Na on the Cd site (NaCd) in tetragonal cadmium diphosphide was studied in r2SCAN, against HSE06's band edges, where its defect's acceptor level, above the valence-band top equals 0.20 eV, its defect's deepest level, from the nearer band edge equals 0.20 eV, its peak of the defect's emission equals 1.88 eV and its defect's classical barrier to capture equals 13.70 eV.

Sb on the Se site (SbSe) in As₂Te₂Se [R3̄m] was studied in a hydrogen-like model (on r2SCAN+rVV10's band mass) (remark: a hydrogen-like estimate), where its defect's acceptor level, above the valence-band top equals 0.00 eV and its defect's deepest level, from the nearer band edge equals 0.00 eV.

Cu on the Hg site (CuHg) in HgCd₂Se₃ [Cc] was studied in r2SCAN+rVV10, against HSE06's band edges, where its defect's acceptor level, above the valence-band top equals 0.68 eV, its defect's deepest level, from the nearer band edge equals 0.26 eV, its peak of the defect's emission equals 0.11 eV and its defect's classical barrier to capture equals 0.02 eV.

Within a hydrogen-like model (on r2SCAN's band mass), interstitial F (Fᵢ) in CuGe₁₂Si₁₆P₃ [P1] (remark: a hydrogen-like estimate) is found to have a defect's acceptor level, above the valence-band top of 0.03 eV and a defect's deepest level, from the nearer band edge of 0.03 eV.

In on Ge's site in β-GeS2 [P21/c] was studied in r2SCAN+rVV10, against HSE06's band edges, where its defect's acceptor level, above the valence-band top equals 1.12 eV, its defect's deepest level, from the nearer band edge equals 1.12 eV, its peak of the defect's emission equals 1.92 eV and its defect's classical barrier to capture equals 2.13 eV.

Within r2SCAN, against HSE06's band edges, Sc on Sn's site in Ca2SnO4 [Pbam] is found to have a defect's acceptor level, above the valence-band top of 1.30 eV and a defect's deepest level, from the nearer band edge of 1.30 eV.

Within r2SCAN, against HSE06's band edges, Na on the Ca site (NaCa) in Ca₂Ge₇O₁₆ [P4̄b2] is found to have a defect's acceptor level, above the valence-band top of 1.46 eV and a defect's deepest level, from the nearer band edge of 1.46 eV.

Cd on the Ge site (CdGe) in Ge₃Si₁₃ [P1] was studied in r2SCAN, against HSE06's band edges, where its defect's acceptor level, above the valence-band top equals 0.26 eV and its defect's deepest level, from the nearer band edge equals 0.31 eV.

Mn on In's site in In2S3 [I41/amd] was studied in r2SCAN, against HSE06's band edges, where its defect's acceptor level, above the valence-band top equals 1.51 eV.

Within r2SCAN, against HSE06's band edges, Na on the Mg site (NaMg) in rock-salt magnesium selenide (remark: with a trapped carrier that spread in a larger cell) is found to have a defect's acceptor level, above the valence-band top of 0.34 eV and a defect's deepest level, from the nearer band edge of 0.34 eV.

Within r2SCAN, against HSE06's band edges, Cd on the Sc site (CdSc) in Sc₃Ga₅O₁₂ [Ia3̄d] is found to have a defect's acceptor level, above the valence-band top of 1.01 eV and a defect's deepest level, from the nearer band edge of 1.01 eV.

Cu on Ni's site in Mg2Ni3O8 [C2/m] was studied in r2SCAN, against HSE06's band edges, where its defect's acceptor level, above the valence-band top equals 1.96 eV, its defect's deepest level, from the nearer band edge equals 0.66 eV, its peak of the defect's emission equals 1.69 eV and its defect's classical barrier to capture equals 2.70 eV.